Compound, Symmetry, Case, Theory, Result
Mg3BeO4, Cm, -, MS0, hole mass (harmonic mean over directions) 1.253 m_e
ordered Mg₀.₇₅Cd₀.₂₅S, P-43m, uniaxial strain ∥ [001]: -2.25%, PET-OMAD-S (machine-learned potential), mean lattice thermal conductivity at 300 K 8.431 W/(m K); lattice thermal conductivity across the c axis at 300 K 8.439 W/(m K); lattice thermal conductivity along the c axis at 300 K 8.414 W/(m K); mean lattice thermal conductivity at 300 K with a single isotope of each element 8.655 W/(m K)
ZnCdMgSe₃, P3m1, -, r2SCAN, hole mass (harmonic mean over directions) 0.381 m_e
Zn₂MnBa₂P₂O₂, I4/mmm, -, PBEsol, density of states within about 0.2 eV of the Fermi level 0.356 states/eV per atom; spin polarisation near the Fermi level -72.18 %; largest spin moment on one atom 3.724 μB
GaIn₄NSb₄, R3m, -, r2SCAN, lowest optical phonon at the zone centre (negative if imaginary) 24.93 cm⁻¹
diphosphorus trisulfide, P-1, -, r2SCAN+D3(BJ), mean electronic relative permittivity 5.875; long-wavelength refractive index (mean over directions) 2.424
Al₆CuRh, Fm-3m, -, r2SCAN, volume 14 Å³/atom
Al₂CuRh₃, P4/mmm, -, PBEsol+DMFT, largest lasting moment of a d shell in the paramagnet 0.060 μB; largest instantaneous moment of a d shell 1.139 μB; mass enhancement of the quasiparticles 1.114